Mg30CdZnO32 (P4/mmm, tetragonal) by r2SCAN → average Mg Bader charge 1.74 e, average Cd Bader charge 1.21 e, average Zn Bader charge 1.30 e, average O Bader charge -1.71 e
CaAg2CrF8 (P2/m) by r²SCAN+U → average Ag Bader charge 1.06 e, average Ca Bader charge 1.70 e, average Cr Bader charge 2.08 e, average F Bader charge -0.74 e
Li4Sc3USe8 (R-3m, rhombohedral) by r2SCAN → average Li Bader charge 0.91 e, average Sc Bader charge 1.79 e, average U Bader charge 1.86 e, average Se Bader charge -1.36 e
stillwellite-type LaSiBO5 (P3_121, trigonal) by r2SCAN → average La Bader charge 2.30 e, average Si Bader charge 3.31 e, average B Bader charge 2.44 e, average O Bader charge -1.61 e
Mg2Ag8In (Imm2) by r2SCAN → average Mg Bader charge 1.55 e, average Ag Bader charge -0.44 e, average In Bader charge 0.43 e
YMg2Ga4 (C2/c, monoclinic) by r2SCAN → average Y Bader charge 1.64 e, average Mg Bader charge 1.52 e, average Ga Bader charge -1.17 e
VFeIrZn (F-43m, cubic) by r2SCAN → average V Bader charge 1.14 e, average Fe Bader charge 0.13 e, average Ir Bader charge -1.50 e, average Zn Bader charge 0.23 e
CaAl3(BO3)4 (R32, rhombohedral) by r2SCAN → average Ca Bader charge 1.64 e, average Al Bader charge 2.61 e, average B Bader charge 2.44 e, average O Bader charge -1.60 e
Ca2TiIr4Si3 (P-4m2, tetragonal) by r2SCAN → average Ca Bader charge 1.42 e, average Ti Bader charge 1.44 e, average Ir Bader charge -1.74 e, average Si Bader charge 0.90 e
Y6Rh2AsTe3 (C2/m, monoclinic) by r²SCAN+rVV10 → average Y Bader charge 1.72 e, average Rh Bader charge -2.14 e, average As Bader charge -1.89 e, average Te Bader charge -1.38 e
MgMoNi6 (P4/mmm) by r2SCAN → average Mg Bader charge 1.59 e, average Mo Bader charge 0.79 e, average Ni Bader charge -0.40 e
PbTiO3-type Bi2ZnVO6 by r²SCAN+U → average Bi Bader charge 1.94 e, average Zn Bader charge 1.34 e, average V Bader charge 2.12 e, average O Bader charge -1.22 e